Compound  System  Theory  Remark  ²⁷Al C_Q [MHz]  Spin-up minus spin-down electron count in the atom's Voronoi cell [electrons]
wurtzite AlN  Ge–Ge complex (GeAl–GeAl), charge -1, spin 1/2, about Cs symmetry, nucleus: Al with 4 N at 1.87 to 1.89 Å, 3.24 Å from the atom with the most spin, mean of 2 alike  DD-PBE0 on HSE06 geometries  this charge is never the stable one  1.68  0.012
α-Al₂O₃  Ca–vacancy complex (CaAl–VO), charge 0, spin 1/2, about C1 symmetry, nucleus: Al with 5 O at 1.80 to 1.97 Å, 2.91 Å from the atom with the most spin  DD-PBE0 on HSE06 geometries  -  3.79  0.161